AlH$_{3}$ on Al-terminated Al$_{3}$Ti(110) | rev-vdW-DF2 (remark: this method missed its lab check on binding energies) | ΔG$_{ads}$ (harmonic approximation, 200 °C, 10 Pa): -0.70 eV | ΔG$_{ads}$ (harmonic approximation, 300 °C, 10 Pa): -0.45 eV | ΔG$_{ads}$ (harmonic approximation, 400 °C, 10 Pa): -0.21 eV
Al(CH$_{3}$)$_{2}$Cl on the Al/Ir-terminated (110) surface of IrAl | optB88-vdW//rev-vdW-DF2 (remark: the same calculation in rev-vdW-DF2 missed its lab check on binding energies) | ΔG$_{ads}$ (harmonic approximation, 200 °C, 10 Pa): -0.42 eV | ΔG$_{ads}$ (harmonic approximation, 300 °C, 10 Pa): -0.14 eV | ΔG$_{ads}$ (harmonic approximation, 400 °C, 10 Pa): 0.15 eV
HBr adsorbed on Si-terminated C54-TiSi2(111) | r2SCAN+rVV10//rev-vdW-DF2 (remark: the same calculation in rev-vdW-DF2 missed its lab check on binding energies) | ΔG$_{ads}$ (harmonic approximation, 200 °C, 10 Pa): 0.75 eV | ΔG$_{ads}$ (harmonic approximation, 300 °C, 10 Pa): 0.95 eV | ΔG$_{ads}$ (harmonic approximation, 400 °C, 10 Pa): 1.15 eV
AlF(ads) on W(110) | RPBE//rev-vdW-DF2 (remark: the same calculation in rev-vdW-DF2 missed its lab check on binding energies) | ΔG$_{ads}$ (harmonic approximation, 200 °C, 10 Pa): -1.26 eV | ΔG$_{ads}$ (harmonic approximation, 300 °C, 10 Pa): -1.03 eV | ΔG$_{ads}$ (harmonic approximation, 400 °C, 10 Pa): -0.80 eV
adsorbed CH$_{3}$CH$_{2}$CH$_{2}$CH$_{3}$ on Si-terminated tetragonal WSi$_{2}$(112) | optB88-vdW//rev-vdW-DF2 (remark: the same calculation in rev-vdW-DF2 missed its lab check on binding energies) | ΔG$_{ads}$ (harmonic approximation, 200 °C, 10 Pa): 0.62 eV | ΔG$_{ads}$ (harmonic approximation, 300 °C, 10 Pa): 0.85 eV | ΔG$_{ads}$ (harmonic approximation, 400 °C, 10 Pa): 1.06 eV
CH$_{2}$NH(ads) on Rh(111) | optB88-vdW//rev-vdW-DF2 (remark: the same calculation in rev-vdW-DF2 missed its lab check on binding energies) | ΔG$_{ads}$ (harmonic approximation, 200 °C, 10 Pa): -0.31 eV | ΔG$_{ads}$ (harmonic approximation, 300 °C, 10 Pa): -0.04 eV | ΔG$_{ads}$ (harmonic approximation, 400 °C, 10 Pa): 0.23 eV
CO2 adsorbed on Ru(0001) | rev-vdW-DF2 (remark: this method missed its lab check on binding energies) | ΔG$_{ads}$ (harmonic approximation, 200 °C, 10 Pa): 0.64 eV | ΔG$_{ads}$ (harmonic approximation, 300 °C, 10 Pa): 0.88 eV | ΔG$_{ads}$ (harmonic approximation, 400 °C, 10 Pa): 1.12 eV
SiCl$_{4}$(ads) on Mo(110) | r2SCAN+rVV10//rev-vdW-DF2 (remark: the same calculation in rev-vdW-DF2 missed its lab check on binding energies) | ΔG$_{ads}$ (harmonic approximation, 200 °C, 10 Pa): 0.42 eV | ΔG$_{ads}$ (harmonic approximation, 300 °C, 10 Pa): 0.65 eV | ΔG$_{ads}$ (harmonic approximation, 400 °C, 10 Pa): 0.88 eV
[Al(N(CH$_{3}$)$_{2}$)2Br] adsorbed on a γ-TiAl(110) slab terminated by Al atoms | RPBE//rev-vdW-DF2 (remark: the same calculation in rev-vdW-DF2 missed its lab check on binding energies) | ΔG$_{ads}$ (harmonic approximation, 200 °C, 10 Pa): 0.19 eV | ΔG$_{ads}$ (harmonic approximation, 300 °C, 10 Pa): 0.52 eV | ΔG$_{ads}$ (harmonic approximation, 400 °C, 10 Pa): 0.83 eV
chd adsorbed on Si-terminated TiSi(210) (axes b < c < a), chd: 1,3-cyclohexadiene | rev-vdW-DF2 (remark: this method missed its lab check on binding energies) | ΔG$_{ads}$ (harmonic approximation, 200 °C, 10 Pa): 0.14 eV | ΔG$_{ads}$ (harmonic approximation, 300 °C, 10 Pa): 0.42 eV | ΔG$_{ads}$ (harmonic approximation, 400 °C, 10 Pa): 0.70 eV
SiF$_{3}$I on Si-terminated NbSi$_{2}$(10-12) | rev-vdW-DF2 (remark: this method missed its lab check on binding energies) | ΔG$_{ads}$ (harmonic approximation, 200 °C, 10 Pa): 0.87 eV | ΔG$_{ads}$ (harmonic approximation, 300 °C, 10 Pa): 1.10 eV | ΔG$_{ads}$ (harmonic approximation, 400 °C, 10 Pa): 1.34 eV
SiI$_{2}$ on the Ni/Si-terminated (111) surface of NiSi | rev-vdW-DF2 (remark: this method missed its lab check on binding energies; the surface itself rearranges; a bond is so stretched that an adsorbate may be little more than its pieces; some starts fell apart, so it may be short-lived) | ΔG$_{ads}$ (harmonic approximation, 200 °C, 10 Pa): -1.38 eV | ΔG$_{ads}$ (harmonic approximation, 300 °C, 10 Pa): -1.11 eV | ΔG$_{ads}$ (harmonic approximation, 400 °C, 10 Pa): -0.84 eV
SiO on the Al/Sc-terminated (111) surface of Al$_{3}$Sc | optB88-vdW//rev-vdW-DF2 (remark: the same calculation in rev-vdW-DF2 missed its lab check on binding energies) | ΔG$_{ads}$ (harmonic approximation, 200 °C, 10 Pa): -1.41 eV | ΔG$_{ads}$ (harmonic approximation, 300 °C, 10 Pa): -1.17 eV | ΔG$_{ads}$ (harmonic approximation, 400 °C, 10 Pa): -0.93 eV
CH2CCHC(CH2)OH adsorbed on Sc/Si-terminated ScSi(010) (axes c < a < b) | rev-vdW-DF2 (remark: this method missed its lab check on binding energies) | ΔG$_{ads}$ (harmonic approximation, 200 °C, 10 Pa): -1.58 eV | ΔG$_{ads}$ (harmonic approximation, 300 °C, 10 Pa): -1.29 eV | ΔG$_{ads}$ (harmonic approximation, 400 °C, 10 Pa): -1.00 eV
CpAl(CH$_{3}$CH(CH$_{2}$)CH$_{3}$)2 on Al/Rh-terminated RhAl(110) | optB88-vdW//rev-vdW-DF2 (remark: the same calculation in rev-vdW-DF2 missed its lab check on binding energies; some starts fell apart, so it may be short-lived) | ΔG$_{ads}$ (harmonic approximation, 200 °C, 10 Pa): -0.95 eV | ΔG$_{ads}$ (harmonic approximation, 300 °C, 10 Pa): -0.62 eV | ΔG$_{ads}$ (harmonic approximation, 400 °C, 10 Pa): -0.29 eV
Cl adatom on Al-terminated RuAl(100) | RPBE//rev-vdW-DF2 (remark: the same calculation in rev-vdW-DF2 missed its lab check on binding energies) | ΔG$_{ads}$ (harmonic approximation, 200 °C, 10 Pa): -2.96 eV | ΔG$_{ads}$ (harmonic approximation, 300 °C, 10 Pa): -2.76 eV | ΔG$_{ads}$ (harmonic approximation, 400 °C, 10 Pa): -2.57 eV